formula & space group & system & theory & remark & result \\
\hline
Pb2SnTiO6 & P4mm & - & SevenNet-l3i5 (machine-learned potential) & - & isotropic shear modulus μ (Hill approximation) 47.35 GPa; E$_{VRH}$ 122.3 GPa; energy difference ΔE with respect to the Fm$\bar{3}$m phase -19.13 meV per atom; Poisson's ratio ν$_{H}$ in the Hill approximation 0.291; longitudinal acoustic velocity (polycrystalline average) 4.442 km/s; shear sound speed (polycrystalline) 2.411 km/s \\
Cd$_{2}$Mg$_{2}$SeTe$_{3}$ & P3m1, #156 & - & SevenNet-l3i5 (machine-learned potential) & - & isotropic shear modulus μ (Hill approximation) 12.23 GPa; E$_{VRH}$ 32.90 GPa; C$_{11}$ 52.71 GPa; C$_{12}$ 30.39 GPa; C$_{13}$ 23.62 GPa; C$_{33}$ 58.27 GPa \\
Ni$_{2}$CoCuIn$_{8}$ & P422, #89 & using the Ni$_{2}$AgCuIn$_{8}$ cell parameters & PET-OMat-S (machine-learned potential) & - & isotropic shear modulus μ (Hill approximation) 11.85 GPa; E$_{VRH}$ 32.25 GPa; C$_{11}$ 78.56 GPa; C$_{12}$ 45.41 GPa; C$_{13}$ 30.49 GPa; C$_{33}$ 32.82 GPa \\
HfRh & P4/mmm, #123 & using the TiRh cell parameters & PET-OMat-S (machine-learned potential) & - & isotropic shear modulus μ (Hill approximation) 80.79 GPa; E$_{VRH}$ 224.0 GPa; C$_{11}$ 418.3 GPa; C$_{12}$ 268.5 GPa; C$_{13}$ 288.9 GPa; C$_{33}$ 433.9 GPa \\
Co$_{5}$Mo$_{3}$ & P4/mmm, #123 & - & SevenNet-l3i5 (machine-learned potential) & not the ground state; doubtful: it relaxed to a cell whose proportions differ from the given one's by over 8% & isotropic shear modulus μ (Hill approximation) 55.00 GPa; E$_{VRH}$ 154.1 GPa; C$_{11}$ 267.7 GPa; C$_{12}$ 255.0 GPa; C$_{13}$ 216.1 GPa; C$_{33}$ 454.1 GPa \\
Mn$_{3}$Fe$_{3}$Co$_{2}$Ni$_{2}$ & P4mm, #99 & - & MEAM (force field) & - & isotropic shear modulus μ (Hill approximation) 58.87 GPa; E$_{VRH}$ 158.8 GPa; C$_{11}$ 288.1 GPa; C$_{12}$ 88.84 GPa; C$_{13}$ 146.9 GPa; C$_{33}$ 228.6 GPa \\
Cd$_{2}$MgS$_{3}$ & Cc, #9 & - & DFT (r2SCAN) & - & isotropic shear modulus μ (Hill approximation) 18.35 GPa; E$_{VRH}$ 50.02 GPa; Poisson's ratio ν$_{H}$ in the Hill approximation 0.363; longitudinal acoustic velocity (polycrystalline average) 4.668 km/s; shear sound speed (polycrystalline) 2.166 km/s \\
Mg$_{3}$Zn$_{3}$S$_{2}$Se$_{4}$ & Cm, #8 & - & MACE-MPA-0 (machine-learned potential) & - & isotropic shear modulus μ (Hill approximation) 20.16 GPa; E$_{VRH}$ 53.65 GPa; Poisson's ratio ν$_{H}$ in the Hill approximation 0.330; longitudinal acoustic velocity (polycrystalline average) 4.632 km/s; shear sound speed (polycrystalline) 2.331 km/s; Debye characteristic temperature from elastic data 269.0 K \\